Simulation summary

Within DFT (PBEsol), the (110) surface of Ta2NbRu2Cu (space group P4mm) (6.4 Å film) is found to have a vacuum work function of 4.5 eV.
Within r2SCAN+SOC, a LaPdGa2Si(100) slab (space group Imm2) (film thickness 8.4 Å) is found to have a vacuum work function of 4.0 eV.
Within r2SCAN+rVV10, a Mo3N2(10-11) slab (space group R-3m) (film thickness 7.3 Å) is found to have a vacuum work function of 4.6 eV.
The (100) surface of Y2Cr2CSi2 (space group C2/m) (12.8 Å film) was studied in DFT (PBEsol), where its vacuum work function equals 3.7 eV.
a SrMnIrP2(100) slab (space group I-4m2) (film thickness 7.9 Å) was studied in DFT (r2SCAN), where its vacuum work function equals 3.9 eV.
Within DFT (PBEsol), a BaPtZnIn(11-20) slab (space group R3m) (film thickness 4.5 Å) is found to have a vacuum work function of 2.9 eV.
Within HISS+SOC, a RuRh2Pt(100) slab (space group I4/mmm) (film thickness 5.7 Å) is found to have a vacuum work function of 5.0 eV.
Within SG4, a CaRh2GaGe(100) slab (space group I4mm) (film thickness 6.2 Å) is found to have a vacuum work function of 3.9 eV.
Within DFT (PBEsol), a tricopper silicide(111) slab (space group Pm-3m) (film thickness 6.2 Å) (remark: doubtful) is found to have a vacuum work function of 4.9 eV.
a CoAl3(0001) slab (space group P63/mmc) (film thickness 7.5 Å) was studied in DFT (r2SCAN), where its vacuum work function equals 3.6 eV.
Within DFT (PBEsol), a slab cut parallel to the (001) plane of ScTiIr (thickness: approx. 8 Å, indexing: ordered cell, substitution: Y for outermost Sc) is found to have a vacuum work function of 3.0 eV.
Within DFT (PBEsol), a slab cut parallel to the (001) plane of PtPd8Sn2 (thickness: approx. 12 Å, indexing: ordered cell, substitution: Ni for outermost Pd) is found to have a vacuum work function of 4.6 eV.